## strontium monofluorophosphate (SrPO$_{3}$F) [P2$_{1}$/c]
r2SCAN meta-GGA results
C46: -9.5 GPa

## Ag$_{4}$P$_{3}$Se$_{4}$ [P$\bar{1}$]
r2SCAN meta-GGA results
C44: 18.4 GPa
C55: 14.0 GPa
C66: 10.0 GPa
C14: 1.5 GPa
C15: -2.8 GPa
C16: 0.0 GPa

## Sc$_{2}$Pd$_{9}$Zn [P4/mmm]
r2SCAN meta-GGA results
C11: 199 GPa
C12: 143 GPa
C13: 143 GPa
C33: 199 GPa
C44: 83.3 GPa
C66: 77.8 GPa

## La$_{3}$AgAu [Cmcm]
r2SCAN meta-GGA results
C44: 22.4 GPa
C55: 20.8 GPa
C66: 22.6 GPa

## Cr$_{3}$NbS$_{8}$ [R$\bar{3}$m]
r2SCAN meta-GGA results
C11: 83.9 GPa
C12: 40.7 GPa
C13: 28.2 GPa
C33: 98.1 GPa
C44: 24.9 GPa
C14: 2.3 GPa

## ordered Hf$_{0.5}$Zr$_{0.5}$Sn$_{2}$ [Amm2]
r2SCAN meta-GGA results
C44: 45.7 GPa
C55: 52.4 GPa
C66: 75.4 GPa

## CsGaH$_{4}$ [Pnma]
r2SCAN meta-GGA results
C44: 3.3 GPa
C55: 4.4 GPa
C66: 8.8 GPa

## MgSc3Hf2N6 [C2/m]
r2SCAN meta-GGA results
C44: 162 GPa
C55: 175 GPa
C66: 182 GPa
C15: -7.3 GPa
C25: 3.3 GPa
C35: 3.6 GPa

## Ag$_{3}$PdSc$_{3}$O$_{8}$ [C2/m]
r2SCAN meta-GGA results
C46: -0.5 GPa

## Sc$_{5}$Ga [Cmmm]
r2SCAN meta-GGA results
C44: 53.8 GPa
C55: 53.6 GPa
C66: 55.7 GPa

## Sr$_{3}$BiO$_{3}$Cl$_{3}$ [Pnma]
r2SCAN meta-GGA results
C44: 12.0 GPa
C55: 12.6 GPa
C66: 14.3 GPa

## Hf$_{6}$GeSb$_{2}$ [P$\bar{6}$2m]
r2SCAN meta-GGA results
C11: 223 GPa
C12: 104 GPa
C13: 85.1 GPa
C33: 202 GPa
C44: 71.2 GPa